Simulation summary

## the reaction cyclo[CH(SiH2)CHCHCHCH]* → (Cp)* + SiH2* on Si-terminated TaSi2(10-12)
r2SCAN+rVV10//rev-vdW-DF2 results
remark: not checked against measurements
reaction energy for separately adsorbed reactants and products: 0.40 eV

## surface reaction CHCHCH<sub>2</sub>O(ads) + O(ads) → CCHCH<sub>2</sub>O(ads) + OH(ads) on Co(0001)
rev-vdW-DF2 results
remark: this method missed its lab check
transition-state energy relative to the separately adsorbed reactants: 0.98 eV

## bare W(110) slab, reaction W(CO)6 → W(CO)5* + CO*, lateral cell area: 1.13 nm²
RPBE//r2SCAN+rVV10 results
remark: r2SCAN+rVV10 missed its lab check on barriers; a lower path may exist; other bonds change too; the adsorbed molecule has a nearly broken bond
activation barrier from the adsorbed state: 0.19 eV

## alpha-aluminium oxide, Va<sub>Al</sub>–C<sub>Al</sub> center, charge -1, spin 1/2, about C1 symmetry, nucleus: Al with 6 O at 1.83 to 1.98 Å, 1.93 Å from the atom with the most spin
hybrid DFT (HSE06) results
remark: the isotropic part lacks core polarization
principal ²⁷Al hyperfine coupling of smallest magnitude: -14.8 MHz
intermediate-magnitude principal value of the ²⁷Al hyperfine tensor: -18.9 MHz
largest-magnitude principal value of the ²⁷Al hyperfine tensor: -19.0 MHz

## low quartz (silicon(IV) oxide), Se<sub>O</sub> center, spin magnetic moments of 1 and 0 μB in charge states -1 and -2, respectively, metastable in charge state -1
DFT (r2SCAN) results
remark: one charge is never the lowest (negative U); such values missed their lab check
relaxation energy in charge state -1, from the equilibrium geometry of charge state -2: 0.88 eV
S (q = -1, from the q = -2 geometry): 34
energy of the effective phonon mode at charge -1, 1D configuration coordinate for the -1/-2 transition: 17 meV
relaxation energy in charge state -2, from the equilibrium geometry of charge state -1: 1.02 eV
S (q = -2, from the q = -1 geometry): 37
energy of the effective phonon mode at charge -2, 1D configuration coordinate for the -1/-2 transition: 20 meV

## surface reaction MoCl<sub>5</sub>(ads) + B(ads) → MoCl<sub>4</sub>(ads) + BCl(ads) on Mo(110)
harmonic transition-state theory on optB88-vdW//rev-vdW-DF2 results
remark: the same calculation in rev-vdW-DF2 missed its lab check on barriers; a lower path, on which other bonds change too, may exist; only an estimate, as no saddle converged
base-10 logarithm of the per-site forward rate constant in s⁻¹ at 200 °C and unit coverages: 6.1
base-10 logarithm of the per-site forward rate constant in s⁻¹ at 300 °C and unit coverages: 7.4
base-10 logarithm of the per-site forward rate constant in s⁻¹ at 400 °C and unit coverages: 8.2
log10 of the reverse reaction rate per site in s⁻¹ at unit coverages and 300 °C: 0.1

## gaseous GaBr2(SMe2), name: dibromo(dimethyl sulfide)gallium
ωB97M-V//ωB97X-D3(BJ) results
remark: not checked against measurements
electron affinity (adiabatic): 2.69 eV

## bixbyite In2O3 [Ia-3], Si on In's site next to interstitial O, charge +2, spin 1/2, on the In site with 6 O at a mean 2.19 Å, about C1 symmetry, nucleus: O with 1 Si at 1.77 Å and 2 In at 2.21 to 2.25 Å, 2.36 Å from the atom with the most spin
r2SCAN on HSE06 geometries results
Voronoi atomic spin population ρ: 0.103 electrons

## the gas-phase ligand exchange NbH3Cp2 + SiH3N(CH3)2 → NbH2(N(CH3)2)Cp2 + SiH4
transition-state theory with Eckart tunneling on ωB97M-V//ωB97X-D3(BJ) results
remark: not checked against measurements
log10 of the per-collision reaction probability at 100 °C in the high-pressure limit: -29.0
log10 of the per-collision reaction probability at 200 °C in the high-pressure limit: -24.5
log10 of the per-collision reaction probability at 300 °C in the high-pressure limit: -21.4
log10 of the per-collision reaction probability at 400 °C in the high-pressure limit: -19.3

## the transition state of the gas-phase reaction Ru(C6H6) + Si(OH)(NH2)3 → RuH(OSi(NH2)3)(C6H6), triplet path; second reactant: a molecular model of a silanol on nitride; surface modeled: silicon nitride
ωB97X-D3(BJ) results
remark: another of the model's groups binds in the highest saddle, which may lie too low
bond-breaking H···O distance: 1.68 Å
order of the breaking hydrogen-oxygen bond from Mayer analysis: 0.14
incipient Ru–H bond distance: 1.61 Å
Mayer bond order between the bond-forming Ru and H atoms: 0.76
incipient Ru–O bond distance: 2.60 Å
Mayer bond order between the bond-forming Ru and O atoms: 0.28

## PtTe [R-3m], after r2SCAN structural relaxation
r2SCAN+SOC results
remark: without dispersion, so weakly bound layers or chains may lie too far apart
specific Sharvin conductance, (0001) plane: 0.440 ×10¹⁵ S/m²
specific Sharvin conductance, (10-10) plane: 0.649 ×10¹⁵ S/m²
specific Sharvin conductance, (11-20) plane: 0.653 ×10¹⁵ S/m²
specific Sharvin conductance, (10-11) plane: 0.647 ×10¹⁵ S/m²

## beta-gallia, H<sub>i</sub>–F<sub>O</sub> center, charge 0, at a 3-fold site of O, C1 symmetry, local vibrational mode: the 2nd highest of 3, mainly a stretch of Ga-H
HSE06 at r2SCAN's lattice results
vibrational frequency in the harmonic approximation: 1316 1/cm

## a 2-atom Ta cluster on monolayer WSe2, unreacted with the surface
rev-vdW-DF2 results
remark: the same calculation in r2SCAN+rVV10 missed its lab check; rests on an intact structure that is metastable against reacting with the surface; the heaped form may be barely stable, or a saddle; the flat form isn't level
energy of the heaped or upright form less the flat-lying form: 0.84 eV

## a 6-atom Zn cluster on bare monoclinic HfO2(-111), unreacted with the surface
DFT (PBEsol) results
remark: the same calculation in r2SCAN+rVV10 missed its lab check
energy of the heaped or upright form less the flat-lying form: -0.08 eV

## amorphous phase of In-Ga-Zn-O with 2:1:1 cation stoichiometry, O atom (bonded to 2 In and 1 Zn; 3.95 Å from the defect) at an O vacancy holding one H (charge -1; as H on metal; the missing O was bonded to 1 In, 1 Ga and 1 Zn; nearest metals In at 2.2 Å, In at 2.6 Å, Ga at 3.3 Å, Zn at 3.6 Å and Ga at 3.8 Å)
DFT (r2SCAN) results
remark: not checked against measurements; a learned potential made the glass; it may ionize in a larger cell; metals trap two of the electrons, and in HSE06 such forms are almost never as stable as charge +1; includes a lasting rearrangement of the glass; without the cell's charged background, about 0.2 eV higher per unit of positive charge; with the core hole its sign may differ
initial-state ΔBE(O 1s) vs. the O mean in the defect-free film: -0.20 eV
O 1s BE shift (initial state only, same atom, defective minus pristine): 0.02 eV

## reaction AlCpI* → Al(Cp)* + I* on Al/Co-terminated CoAl(110)
r2SCAN+rVV10//rev-vdW-DF2 results
remark: the same calculation in rev-vdW-DF2 missed its lab check; close to its periodic image, so may depend on the cell's size; an earlier saddle may be higher; the slab's lower magnetic state isn't used
forward barrier E<sub>a</sub>,fwd, referenced to the adsorbed reactant: 0.43 eV

## breaking in water of the silicon–oxygen bond of Si(OSiH<sub>3</sub>)F<sub>2</sub>-OSiH<sub>3</sub>, a cluster mimicking SiO<sub>2</sub>, by NH<sub>2</sub>OH binding through its own oxygen, 3 extra explicit H2O, [etchant] = 1 M, associative pathway
ωB97M-V/C-PCM//B3LYP-D4 results
remark: this method missed its lab check; the change with temperature is unreliable
log10 of the reaction rate per bond in 1/s from the Eyring equation at 80 °C with 1 M etchant: 1.5

## N_O in W(110)/m-HfO<sub>2</sub>(010)/W(110) (O excess of 5.6 nm⁻²), interface #1, 1.7 Å from the electrode's outermost atomic layer, first shell of 2 Hf and 2 W, 9.4×10¹³/cm²
DFT (r2SCAN) results
remark: one site in one model; only its sign was checked against measurements
electron Schottky barrier shift (positive if the effective work function rises): 0.10 eV

## the reaction CN* → C* + N* on Rh(111) precovered with 5.0 CH3C per nm², 1.01 nm² cell
RPBE//rev-vdW-DF2 results
remark: not checked against measurements
reaction energy for separately adsorbed reactants and products: 0.28 eV

## ZrN (zirconium(III) nitride) [Fm-3m], randomly distributed C_N substitutional defects, c = 2.9/100 per lattice site, or 6% relative to N sites only, static ions, directional average
r2SCAN + Kubo-Greenwood on PBEsol geometries results
remark: not checked against measurements
residual electrical resistivity: 2.0 uOhm cm
residual electrical resistivity normalized by defect concentration: 0.69 μΩ cm per % of sites

## wz-GaN with a cation-site Sc concentration of 37.5%, fully relaxed, single Ga<sub>30</sub>Sc<sub>18</sub>N<sub>48</sub> SQS
r2SCAN+rVV10 results
effective coordination number of gallium: 4.0
mean bond length at Ga sites: 1.962 Å
effective coordination number of scandium: 4.0
mean bond length at Sc sites: 2.076 Å
effective coordination number of nitrogen: 3.9
mean bond length at N sites: 1.997 Å

## a-Ga-Zn-O (cation ratio Ga:Zn = 1:5), Zn atom (neighbours O at 1.92, 1.95, 1.95 and 2.18 Å; nearest metal Zn at 2.84 Å; 3.42 Å from the defect) at an O vacancy (charge +2; the missing O was bonded to 4 Zn; nearest metals Zn at 2.3 Å, Zn at 2.7 Å, Zn at 2.8 Å, Zn at 3.4 Å and Zn at 3.7 Å)
DFT (r2SCAN) results
remark: such values missed their lab check; a learned potential made the glass
C_Q(⁶⁷Zn): 28.4 MHz
electric-field-gradient (EFG) asymmetry η: 0.09

## beta-carborundum, La<sub>C</sub> center, off-centre La configuration, q = +3, n<sub>def</sub> = 1 × 10^20 cm^-3, phonon–electron scattering omitted
PBEsol (partly with r2SCAN force constants) + T-matrix and Boltzmann transport results
remark: the same calculation in r2SCAN missed its lab check on dopants that give free carriers; the defect's scattering is probably a little low; from a small supercell, whose images affect the defect strongly
average defect scattering rate of 2 THz phonons from the force-constant difference alone: 0.61 ns⁻¹
average defect scattering rate of 3 THz phonons from the force-constant difference alone: 4.6 ns⁻¹
average defect scattering rate of 4 THz phonons from the force-constant difference alone: 39 ns⁻¹
average defect scattering rate of 6 THz phonons from the force-constant difference alone: 170 ns⁻¹
average defect scattering rate of 8 THz phonons from the force-constant difference alone: 210 ns⁻¹
average defect scattering rate of 12 THz phonons from the force-constant difference alone: 210 ns⁻¹

## AlN (aluminium nitride), Si<sub>N</sub> center, charge 0, spin 1/2, about C1 symmetry, nucleus: Al with 4 N at 1.87 to 1.90 Å, 4.84 Å from the atom with the most spin, mean of 2 alike
r2SCAN on HSE06 geometries results
Voronoi atomic spin population ρ: 0.006 electrons

## Mn at the coincidence interface of Rh(111) with β-Si3N4(0001), substituting for Rh 0.8 Å from the interface plane, one solute atom per 1.56 nm², matched at 25:3 surface cells, rotated by 30°, Si3N4 strained by 2% and 2%
DFT (r2SCAN) results
remark: not checked against measurements; an idealized interface, with no sites tried inside the Si3N4
energy of the segregated solute minus that of the solute on a substitutional site in bulk Rh: -0.34 eV

## bimolecular gas-phase exchange WF<sub>6</sub> + SiH<sub>2</sub>I<sub>2</sub> → WF<sub>5</sub>I + SiH<sub>2</sub>FI
ωB97M-V//ωB97X-D3(BJ) results
remark: not checked against measurements
enthalpy of reaction at 298 K: 12.0 kJ/mol
reaction Gibbs energy Δ<sub>r</sub>G at 100 °C and 1 bar: 4.1 kJ/mol
reaction Gibbs energy Δ<sub>r</sub>G at 200 °C and 1 bar: 2.2 kJ/mol
reaction Gibbs energy Δ<sub>r</sub>G at 300 °C and 1 bar: 0.2 kJ/mol
reaction Gibbs energy Δ<sub>r</sub>G at 400 °C and 1 bar: -1.7 kJ/mol

## amorphous In-Ga-Zn oxide (In:Ga:Zn = 1:3:6), O atom (bonded to 2 Ga and 1 Zn; 2.97 Å from the defect) at interstitial H (charge -1; as H on metal; nearest metals Ga at 1.6 Å, Ga at 2.3 Å, Zn at 2.6 Å, Zn at 3.1 Å and Zn at 3.3 Å)
DFT (r2SCAN) results
remark: not checked against measurements; a learned potential made the glass; usually not the lowest form at this charge; without the cell's charged background, about 0.2 eV higher per unit of positive charge; with the core hole its sign may differ
initial-state ΔBE(O 1s) vs. the O mean in the defect-free film: 0.30 eV
O 1s BE shift (initial state only, same atom, defective minus pristine): -0.07 eV

## association complex formed by Nb(CH3)3Cl2 and AlCl3 in the gas phase before they exchange ligands to yield Nb(CH3)2Cl3 and Al(CH3)Cl2, calculated as a singlet
PW6B95-D3(BJ)//ωB97X-D3(BJ) results
remark: not checked against measurements
H − H(separated reactants) at 298 K: -77.8 kJ/mol

## isolated Mg⁰–Os⁰ atom pair, lowest-lying state found, measured from the free-atom dissociation limit
scalar-relativistic Hartree-Fock results
remark: not checked against measurements; lacks spin-orbit coupling, which matters here
two-body interaction energy at 1.5 Å separation: 15.31 eV
two-body interaction energy at 1.6 Å separation: 10.57 eV
two-body interaction energy at 1.8 Å separation: 5.045 eV
two-body interaction energy at 2 Å separation: 2.256 eV
two-body interaction energy at 2.2 Å separation: 0.891 eV
two-body interaction energy at 2.4 Å separation: 0.316 eV

## gaseous Ir(NH3)⁻, triplet, in loosely held pieces, anion of: ammineiridium
ωB97X-D3(BJ) results
energy of zero-point vibrations: 0.956 eV
smallest harmonic wavenumber: 66 1/cm
highest harmonic vibrational frequency: 3587 1/cm

## gas-phase reaction HfCpCl3 + Si(O)(OSiH3)2 → Hf(OSiCl(OSiH3)2)CpCl2, second reactant: a molecular model of a silanone, which is an Si=O; surface modeled: silica
PW6B95-D3(BJ)//ωB97X-D3(BJ) results
remark: not checked against measurements
enthalpy of reaction at 298 K: -292.4 kJ/mol

## HfI<sub>3</sub> adsorbed on the Si-terminated HfSi(210) surface (b < c < a)
RPBE//rev-vdW-DF2 results
remark: the same calculation in rev-vdW-DF2 missed its lab check on binding energies
ΔG<sub>ads</sub> (harmonic approximation, 200 °C, 10 Pa): -1.36 eV
ΔG<sub>ads</sub> (harmonic approximation, 300 °C, 10 Pa): -1.08 eV
ΔG<sub>ads</sub> (harmonic approximation, 400 °C, 10 Pa): -0.79 eV